We ran r2SCAN on a (001)-oriented surface of monoclinic Mo$_{4}$Cr$_{4}$Mn$_{4}$Si$_{23}$ [C2, monoclinic] (without spin polarization) (remark: may be polar) and found that its surface energy σ is 1.95 J/m^2.
We ran r2SCAN on a (111)-oriented surface of cubic Mn$_{2}$Sc$_{2}$O$_{7}$ [Fd$\bar{3}$m, cubic] (remark: may be polar) and found that its surface energy σ is 1.60 J/m^2.
When the (310) surface of HfB4O8 [C2/c] is calculated with r2SCAN, the surface energy σ is 0.85 J/m^2.
When a (0001)-oriented surface of hexagonal WN$_{2}$ [P$\bar{6}$m2, hexagonal] is calculated with r2SCAN, the surface energy σ is 1.63 J/m^2.
We ran r2SCAN on a (100)-oriented surface of orthorhombic IrCuGa$_{2}$ [Cmme, orthorhombic] and found that its surface energy σ is 1.44 J/m^2.
When a (110)-oriented surface of orthorhombic Nb$_{7}$VO$_{20}$ [Immm, orthorhombic] is calculated with r2SCAN, the surface energy σ is 0.52 J/m^2.
When a (01$\bar{1}$5)-oriented surface of rhombohedral Hg$_{2}$Al$_{2}$C [R$\bar{3}$m, rhombohedral] is calculated with r2SCAN, the surface energy σ is 0.46 J/m^2.
When a (100)-oriented surface of tetragonal TlBa$_{6}$Lu$_{2}$Ta$_{3}$O$_{18}$ [I4/m, tetragonal] is calculated with r2SCAN, the surface energy σ is 1.23 J/m^2.
We ran r2SCAN on the (112) surface of Ba3AgCdS3F3 [C222] and found that its surface energy σ is 0.51 J/m^2.
When a (110)-oriented surface of cubic ZrOS is calculated with r2SCAN, the surface energy σ is 0.95 J/m^2.
When a (110)-oriented surface of orthorhombic Fe$_{3}$Co$_{5}$ [Cmmm, orthorhombic] is calculated with r2SCAN, the surface energy σ is 2.77 J/m^2.
We ran r2SCAN+rVV10 on a (310)-oriented surface of tetragonal Ca$_{4}$SnSe$_{5}$ [I4/m, tetragonal] and found that its surface energy σ is 0.50 J/m^2.
When a (11$\bar{2}$3)-oriented surface of rhombohedral Cd(NH$_{3}$)F$_{2}$ [R3m, rhombohedral] is calculated with r2SCAN, the surface energy σ is 0.26 J/m^2.
When a (11$\bar{1}$)-oriented surface of triclinic Na$_{3}$La$_{8}$CuNb$_{4}$O$_{24}$ [P$\bar{1}$, triclinic] is calculated with r2SCAN, the surface energy σ is 0.92 J/m^2.
When a (0001)-oriented surface of rhombohedral In$_{2}$Zr$_{6}$P$_{3}$S$_{6}$ [R32, rhombohedral] is calculated with r2SCAN, the surface energy σ is 0.08 J/m^2.
When a (10$\bar{1}$4)-oriented surface of rhombohedral ordered Mg$_{0.5}$Cd$_{0.5}$S [R$\bar{3}$m, rhombohedral] is calculated with r2SCAN+rVV10, the surface energy σ is 0.59 J/m^2.
When a (001)-oriented surface of monoclinic Na$_{2}$Dy$_{2}$Cu$_{4}$Sc$_{2}$S$_{9}$ [C2/m, monoclinic] is calculated with r2SCAN, the surface energy σ is 0.44 J/m^2.
We ran r2SCAN on the (312) surface of WAl3 [C2/m] and found that its surface energy σ is 1.73 J/m^2.
We ran r2SCAN on a (011)-oriented surface of triclinic Rb$_{32}$AcTi$_{7}$O$_{31}$F [P1, triclinic] (remark: perhaps lowered by a distortion) and found that its surface energy σ is 0.38 J/m^2.
When a (0001)-oriented surface of hexagonal Ba$_{10}$V$_{6}$O$_{25}$ [P$\bar{6}$, hexagonal] is calculated with r2SCAN (remark: may be polar), the surface energy σ is 0.87 J/m^2.
We ran PBEsol on a (001)-oriented surface of tetragonal Ni$_{4}$CdGa$_{3}$Bi [P4/nmm, tetragonal] (without spin polarization) and found that its surface energy σ is 0.31 J/m^2.
We ran r2SCAN on a (01$\bar{1}$5)-oriented surface of rhombohedral Ca$_{2}$Ag$_{17}$ [R$\bar{3}$m, rhombohedral] and found that its surface energy σ is 0.94 J/m^2.
We ran r2SCAN+rVV10 on a (100)-oriented surface of cubic Cs$_{3}$GdF$_{6}$ [Ia$\bar{3}$, cubic] (remark: perhaps lowered by a distortion) and found that its surface energy σ is 0.30 J/m^2.
We ran r2SCAN+rVV10 on a (001)-oriented surface of orthorhombic BaCa$_{2}$Ru$_{2}$O$_{7}$ [Cmc2$_{1}$, orthorhombic] and found that its surface energy σ is 1.35 J/m^2.